Task: estimate the r2SCAN meta-GGA result for ScSeO (P-1) (remark: doubtful: the k-mesh, or the interpolation on it, may be too coarse).
Answer: shear modulus (Hill average) 33.51 GPa and Young's modulus (Hill average) 77.20 GPa

Task: estimate the r2SCAN meta-GGA result for ordered Ga<sub>0.5</sub>In<sub>0.5</sub>S (R-3m, #166).
Answer: shear modulus (Hill average) 21.90 GPa, Young's modulus (Hill average) 58.49 GPa, elastic constant C11 99.15 GPa, elastic constant C12 45.70 GPa, elastic constant C13 36.15 GPa and elastic constant C33 99.70 GPa